Compound	Space group	System	Functional	Remark	Result
Au4Ag5In	-	(100) film, about 7 Å thick (on the ordered crystal's own axes), with Cu for the outermost Ag	vdW-DF-C09	doubtful	density of states N(E) averaged over approximately E_F ± 0.2 eV 0.293 states/eV per atom
La-Co compound La3Co	Pnma	(001) face, 9.7 Å slab	r2SCAN	-	density of states N(E) averaged over approximately E_F ± 0.2 eV 1.335 states/eV per atom
V-W-Fe compound VWFe2	P4/mmm	-	PBEsol	-	density of states N(E) averaged over approximately E_F ± 0.2 eV 0.512 states/eV per atom; mean magnitude of the group velocity on the Fermi surface 3.523 10⁵ m/s; G_H 126.9 GPa; E_VRH 332.5 GPa; elastic stiffness coefficient c11 541.7 GPa; elastic stiffness coefficient c12 155.5 GPa
Co-Ni compound Co2Ni	I4/mmm	(100) face, 6.1 Å slab	LDA	-	density of states N(E) averaged over approximately E_F ± 0.2 eV 1.201 states/eV per atom; spin polarization P close to the Fermi level -70.63 %; largest atomic spin magnetic moment 1.806 Bohr magnetons
RhPtNiGa	F-43m	-	PBEsol	-	density of states N(E) averaged over approximately E_F ± 0.2 eV 1.133 states/eV per atom; mean magnitude of the group velocity on the Fermi surface 1.950 10⁵ m/s; spin polarization P close to the Fermi level -63.96 %; elastic stiffness coefficient c11 229.4 GPa; elastic stiffness coefficient c12 229.9 GPa; elastic stiffness coefficient c44 123.4 GPa
Ta2CN	P-6m2	(11-20) face, 4.5 Å slab	optB88-vdW	-	density of states N(E) averaged over approximately E_F ± 0.2 eV 0.756 states/eV per atom
FeCoNi3	R3m	-	LDA	-	density of states N(E) averaged over approximately E_F ± 0.2 eV 1.087 states/eV per atom; spin polarization P close to the Fermi level -60.37 %; largest atomic spin magnetic moment 2.326 Bohr magnetons
CaZn	Pm-3m	(110) surface, 5.1 Å film	r²SCAN+rVV10	-	density of states N(E) averaged over approximately E_F ± 0.2 eV 0.716 states/eV per atom